{"formula": "Li2Sr6Cr2ON8", "sg": "P-1", "case": "holes", "xc": "r2SCAN + SOC", "Seebeck coefficient S at T = 900 K and doping concentration 1e+18 cm⁻³ [μV K⁻¹]": 803, "Seebeck coefficient S at T = 900 K and doping concentration 1e+19 cm⁻³ [μV K⁻¹]": 605, "Seebeck coefficient S at T = 900 K and doping concentration 1e+20 cm⁻³ [μV K⁻¹]": 406, "Seebeck coefficient S at T = 900 K and doping concentration 1e+21 cm⁻³ [μV K⁻¹]": 208}
{"formula": "paraelectric LiNbO3", "case": "electrons", "xc": "HSE06 + SOC", "Seebeck coefficient S at T = 900 K and doping concentration 1e+18 cm⁻³ [μV K⁻¹]": -762, "Seebeck coefficient S at T = 900 K and doping concentration 1e+19 cm⁻³ [μV K⁻¹]": -564, "Seebeck coefficient S at T = 900 K and doping concentration 1e+20 cm⁻³ [μV K⁻¹]": -366, "Seebeck coefficient S at T = 900 K and doping concentration 1e+21 cm⁻³ [μV K⁻¹]": -174}
{"formula": "AsPO5", "sg": "C2/c", "case": "holes", "xc": "r2SCAN + SOC", "Seebeck coefficient S at T = 900 K and doping concentration 1e+18 cm⁻³ [μV K⁻¹]": 860, "Seebeck coefficient S at T = 900 K and doping concentration 1e+19 cm⁻³ [μV K⁻¹]": 661, "Seebeck coefficient S at T = 900 K and doping concentration 1e+20 cm⁻³ [μV K⁻¹]": 463, "Seebeck coefficient S at T = 900 K and doping concentration 1e+21 cm⁻³ [μV K⁻¹]": 267}
{"formula": "orthorhombic NaTaO3", "sg": "Pnma", "case": "electrons", "xc": "r2SCAN + SOC", "Seebeck coefficient S at T = 900 K and doping concentration 1e+18 cm⁻³ [μV K⁻¹]": -718, "Seebeck coefficient S at T = 900 K and doping concentration 1e+19 cm⁻³ [μV K⁻¹]": -520, "Seebeck coefficient S at T = 900 K and doping concentration 1e+20 cm⁻³ [μV K⁻¹]": -326, "Seebeck coefficient S at T = 900 K and doping concentration 1e+21 cm⁻³ [μV K⁻¹]": -148}
{"formula": "K2(HCO3)F·H2O", "sg": "P2_1/m", "case": "electrons", "xc": "r2SCAN + SOC", "Seebeck coefficient S at T = 900 K and doping concentration 1e+18 cm⁻³ [μV K⁻¹]": -572, "Seebeck coefficient S at T = 900 K and doping concentration 1e+19 cm⁻³ [μV K⁻¹]": -375, "Seebeck coefficient S at T = 900 K and doping concentration 1e+20 cm⁻³ [μV K⁻¹]": -188}
{"formula": "Li5AlS4", "sg": "P2_1/m", "case": "holes", "xc": "HSE06 + SOC", "Seebeck coefficient S at T = 900 K and doping concentration 1e+18 cm⁻³ [μV K⁻¹]": 712, "Seebeck coefficient S at T = 900 K and doping concentration 1e+19 cm⁻³ [μV K⁻¹]": 514, "Seebeck coefficient S at T = 900 K and doping concentration 1e+20 cm⁻³ [μV K⁻¹]": 320, "Seebeck coefficient S at T = 900 K and doping concentration 1e+21 cm⁻³ [μV K⁻¹]": 154}
{"formula": "epsilon-Ag2V4O11", "case": "holes", "xc": "HSE06 + SOC", "Seebeck coefficient S at T = 900 K and doping concentration 1e+18 cm⁻³ [μV K⁻¹]": 784, "Seebeck coefficient S at T = 900 K and doping concentration 1e+19 cm⁻³ [μV K⁻¹]": 586, "Seebeck coefficient S at T = 900 K and doping concentration 1e+20 cm⁻³ [μV K⁻¹]": 388, "Seebeck coefficient S at T = 900 K and doping concentration 1e+21 cm⁻³ [μV K⁻¹]": 191}
{"formula": "TiCoP", "sg": "Pnma", "case": "electrons", "xc": "r2SCAN + SOC", "remark": "The undoped crystal's own electrons and holes change the coefficient by 10 μV/K or more up to 10²⁰ per cm³ at 300 K, up to 10²¹ at 600 K and up to 10²¹ at 900 K, and the second set's often at heavier doping and lower temperature too. Those values, of which some even have their sign reversed, hang on the overlap, and on giving electrons and holes the same relaxation time. r2SCAN can close a real gap. HSE06 gives these bands no gap", "Seebeck coefficient S at T = 900 K and doping concentration 1e+18 cm⁻³ [μV K⁻¹]": -9, "Seebeck coefficient S at T = 900 K and doping concentration 1e+19 cm⁻³ [μV K⁻¹]": -9, "Seebeck coefficient S at T = 900 K and doping concentration 1e+20 cm⁻³ [μV K⁻¹]": -12, "Seebeck coefficient S at T = 900 K and doping concentration 1e+21 cm⁻³ [μV K⁻¹]": -35}
{"formula": "rock-salt YAs", "sg": "Fm-3m", "case": "holes", "xc": "HSE06 + SOC", "Seebeck coefficient S at T = 900 K and doping concentration 1e+18 cm⁻³ [μV K⁻¹]": -26, "Seebeck coefficient S at T = 900 K and doping concentration 1e+19 cm⁻³ [μV K⁻¹]": -25, "Seebeck coefficient S at T = 900 K and doping concentration 1e+20 cm⁻³ [μV K⁻¹]": -18, "Seebeck coefficient S at T = 900 K and doping concentration 1e+21 cm⁻³ [μV K⁻¹]": 45}
{"formula": "HfW2O8", "sg": "P-3m1", "case": "electrons", "xc": "r2SCAN + SOC", "Seebeck coefficient S at T = 900 K and doping concentration 1e+18 cm⁻³ [μV K⁻¹]": -680, "Seebeck coefficient S at T = 900 K and doping concentration 1e+19 cm⁻³ [μV K⁻¹]": -482, "Seebeck coefficient S at T = 900 K and doping concentration 1e+20 cm⁻³ [μV K⁻¹]": -289, "Seebeck coefficient S at T = 900 K and doping concentration 1e+21 cm⁻³ [μV K⁻¹]": -128}
{"formula": "PbZrO3", "sg": "Pnma", "case": "electrons", "xc": "HSE06 + SOC", "Seebeck coefficient S at T = 900 K and doping concentration 1e+18 cm⁻³ [μV K⁻¹]": -581, "Seebeck coefficient S at T = 900 K and doping concentration 1e+19 cm⁻³ [μV K⁻¹]": -386, "Seebeck coefficient S at T = 900 K and doping concentration 1e+20 cm⁻³ [μV K⁻¹]": -214, "Seebeck coefficient S at T = 900 K and doping concentration 1e+21 cm⁻³ [μV K⁻¹]": -101}
{"formula": "CaCu2O2", "sg": "I4_1/amd", "case": "holes", "xc": "HSE06 + SOC", "Seebeck coefficient S at T = 900 K and doping concentration 1e+18 cm⁻³ [μV K⁻¹]": 837, "Seebeck coefficient S at T = 900 K and doping concentration 1e+19 cm⁻³ [μV K⁻¹]": 638, "Seebeck coefficient S at T = 900 K and doping concentration 1e+20 cm⁻³ [μV K⁻¹]": 440, "Seebeck coefficient S at T = 900 K and doping concentration 1e+21 cm⁻³ [μV K⁻¹]": 245}